Computed values

r2SCAN predicts that MgYCo2Cu2 (No. 44) (remark: doubtful: the cell and its end members may not have kept one structure) has an energy of mixing ΔE_mix (reference states: MgYCu4 and MgYCo4, both in space group F-43m) of 49.13 meV atom⁻¹.